Computed values

* In2ScYN4 [C2]: PET-OMat-S (machine-learned potential) bulk modulus B0 159 GPa